Computed values

Task: estimate the HSE result for AuRhS2 in R-3m.
Answer: density 8.001 g cm⁻³, avg. NN distance rNN 2.313 Å, a 3.549 Å, lattice parameter c 20.78 Å and mean bond length between the Au site and its 2 nearest neighbours 2.299 Å

Q: What does PET-OMAD-S (machine-learned potential) give for stannite Cu2HgSiTe4 in I-42m?
A: The polycrystalline shear modulus in the Voigt-Reuss-Hill approximation is 19.15 GPa, the Hill-averaged Young's modulus is 51.33 GPa, the C11 is 70.59 GPa, the C12 is 45.52 GPa, the C13 is 46.26 GPa and the C33 is 65.22 GPa.

Q: What does r²SCAN give for AlB2 in P6/mmm?
A: The V/N is 8.4 Å^3/atom.

Task: estimate the GGA-PBEsol result for Rh5Co in P4/mmm.
Answer: density of states within about 0.4 eV of the Fermi energy 1.378 states/eV per atom and largest on-site spin moment 1.565 μB